LaInMgTeSe2 (Pm) | r2SCAN | mean Mg-site bond distance (CN = 4) 2.701 Å